We ran a mean-field microkinetic model on r2SCAN+rVV10//rev-vdW-DF2 (worse than guessing on published processes) on thermal ALD growth of Mo on the Mo(321) surface by alternating pulses of (η5-C5H5)Mo(CO)2(NO) and NH3 (doses: 10 Pa for 2 s then 100 Pa for 10 s, with 5 s purges) (remark: this model missed its lab check; every site acts as a step edge in the model; the model has no sink for the precursor's carbon, so any that stays limits growth; saturation is unsure, as dense layers rebuild the surface; no growth of Mo, with solid C favoured; that may be false, as this functional puts deposition too far uphill) and found that its net Mo growth per cycle at 100 °C is 0.00 atoms/nm², its net Mo growth per cycle at 200 °C is 0.00 atoms/nm², its net Mo growth per cycle at 300 °C is 0.00 atoms/nm² and its net Mo growth per cycle at 400 °C is 0.052 atoms/nm².